| Crystal | Space group | Case | Functional | Remark | Result |
|---|---|---|---|---|---|
| Nb4AsP3 | C2 | +1% uniaxial strain along [010] | DFT-PBEsol | - | a 4.725 angstrom; lattice constant b 11.47 angstrom; lattice parameter c 4.725 angstrom; mass per unit volume 6.995 g cm⁻³; mean nearest-neighbour (NN) spacing 2.529 angstrom; shortest Nb nearest-neighbour distance 2.514 angstrom |
| ε-TiH2 | I4/mmm | +1% biaxial strain in the (110) plane | DFT (LDA) | - | density of electronic states g(E) within roughly 0.2 eV on either side of the Fermi level 0.465 states/eV per atom; ⟨vF⟩ 2.087 10⁵ m/s; E(ε) − E(0) 0.346 meV per atom; ⟨σ∥⟩ (tension positive) 0.292 GPa |
| silver iron oxide (AgFeO₂) | R-3m, rhombohedral | uniaxially strained by +4.5% along [1-100], zero transverse strain | DFT-PBEsol | doubtful | E(ε) − E(0) 13.09 meV per atom |
| S3 Se1 W2 | P3m1, trigonal | ε_biax = +1.2% in the (0001) plane | PBE+D3(BJ) | - | atomic volume 18.4 Å^3/atom |